| Crystal | Space group | System | Theory | Remark | Result |
|---|---|---|---|---|---|
| Ga3AlP4 | P-43m | lead replacing gallium (PbGa), ordered phase of the alloy | r2SCAN with HSE06 band edges | spin-orbit coupling matters here, and is left out; this method missed its lab check | transition level above valence band (+1/0) 1.59 eV; transition level below conduction band (+1/0) 0.70 eV; transition level above valence band (0/-1) 2.01 eV; transition level below conduction band (0/-1) 0.27 eV |
| MoI4 adsorbed on Si-terminated tetragonal MoSi2(112) precovered with 16.9 Si per nm² | - | 1.24 nm² cell | rev-vdW-DF2 | the surface itself rearranges; the layer rearranges into a lower form than its reference; the layer has a lower arrangement that the search missed | shortest bond from adsorbate Mo to surface Si 2.48 Å; shortest bond from adsorbate I to surface Si 2.66 Å; longest Mo-I bond length within the adsorbate 2.88 Å |
| hydroxylated m-HfO2(-111) slab with 2.3 singly coordinated and 2.3 bridge-bonded OH groups per nm² of surface | - | Zn atom (bonded to 2 O of the surface) of the adsorbed product of the step O-H* + O-ZnEt* → (O)2Zn* + C2H6 (earlier: ZnEt2 binds at O-H and loses Et as C2H6), adsorbate coverage of 0.76 per nm² | r2SCAN ΔSCF on r2SCAN+rVV10 geometries | not checked against measurements; the product may have lower forms | core-level Zn 2p3/2 binding-energy shift (relative to Zn bonded to 2 C in gaseous ZnEt2) -0.43 eV; initial-state part of the Zn 2p3/2 shift (relative to Zn bonded to 2 C in gaseous ZnEt2) 0.73 eV; final-state (screening) part of the Zn 2p3/2 shift (relative to Zn bonded to 2 C in gaseous ZnEt2) -1.16 eV |
| SiO2 on strained Si0.5Ge0.5(001), lattice-matched in-plane to Si | - | Si dangling bond (backed by two Si and one Ge, a centre of the Pb family) with added F near the interface, 0.9 Å from interface 1 on the Si0.5Ge0.5 side | HSE06 hybrid DFT | one site in one model; the passivant doesn't stay bonded at the defect; the defect moves or rebonds away from this site; its rebonding leaves an atom further out short of a bond | net spin moment (charge state -1) 1 μB; length of the F atom's shortest bond, to Si (charge state -1) 1.588 Å; intrinsic atomic orbital (IAO) charge of the F atom (charge state -1) -0.54 e; largest Hirshfeld spin of one atom, on Si (charge state -1) 0.53 μB |
| RuAl | Pm-3m | adsorbed atomic N on the (110) surface, unreconstructed, with the step along [1-11], on the vicinal (5 4 -1) surface with terraces 10.9 Å wide, one N per 10.3 Å of step, with N in the terrace's middle, bonded to 2 Ru of the terrace | RPBE on rescaled PBEsol geometries | not checked against measurements | energy relative to its best terrace site 0.03 eV |
| gas-phase insertion pathway from ReCl5 + SiH2 to Re(SiH2Cl)Cl4 | - | - | ωB97M-V//ωB97X-D3(BJ) | this method missed its lab check on transition metals' reaction enthalpies; strong spin-orbit coupling is left out; the bond is only partly broken in the product | reaction enthalpy at 298 K -285.2 kJ/mol; Gibbs energy of reaction at 100 °C and 1 bar -228.6 kJ/mol; Gibbs energy of reaction at 200 °C and 1 bar -213.1 kJ/mol; Gibbs energy of reaction at 300 °C and 1 bar -197.6 kJ/mol; Gibbs energy of reaction at 400 °C and 1 bar -182.2 kJ/mol |
| amorphous HfF4 | - | ligand transfer F* + In(CH3)3 → CH3* + InF(CH3)2, which hands CH3 to a top Hf atom (originally bonded to 6 F), 1.39 nm² cell | HSE06-D3(BJ)//r2SCAN+rVV10 | not checked against measurements; one site of one small amorphous model | adsorption energy before reaction (negative if bound) -1.15 eV; reaction energy (from the separated reactants to the separated products) 1.00 eV; reaction energy (from the separated reactants to the adsorbed products, before desorption) -1.26 eV; desorption energy of the gaseous product 2.26 eV |
| SiCl4 adsorbed on (100)-oriented, Co/Si-terminated CoSi after prior adsorption of 3.4 CH2CHCH2 per nm² | - | in-plane cell area 1.17 nm² | optB88-vdW//rev-vdW-DF2 | the same calculation in rev-vdW-DF2 missed its lab check on clean surfaces; it binds differently on the clean surface | change in adsorption energy from the clean surface (positive if weaker) 0.17 eV |